Compound, Space group, Case, Method, Remark, Result
CuMgMo2N3, Pc, -, r²SCAN, -, net spin moment 0.00 μ_B/atom
W3As4Se12, P31m, (0001) surface, r2SCAN+rVV10, -, surface energy 0.17 J/m²
Te2SO7, Pmn21, no spin, r2SCAN+rVV10, -, E_form -1.27 eV/atom
CuCoCr2Te6, R3m, -, r2SCAN+rVV10, the magnetic order is undecided, net spin moment 0.59 μ_B/atom